fluorinated monoclinic HfO2(-111), with 18.3 F per nm², surface Hf atom (bonded to 4 F and O, and to O and C of the adsorbate; 0.2 Å below the adsorbate-free surface's top heavy atom) beside intact adsorbed AlMe2(OiPr), coverage 0.76 per nm²
functional: PBEsol ΔSCF on r²SCAN+rVV10 geometries
remark: its lab check passed, but had no case like this; the surface is metastable, as it has a lower form; its calibration, in a metal, may not carry over; a bond of the surface opens; less sure, as electrons probably drifted into a level that the hole pulls down; less sure for a transition metal in a compound
core-level Hf 4f7/2 binding energy (from the vacuum level of the adsorbate-free surface, calibrated to one measured line): 24.44 eV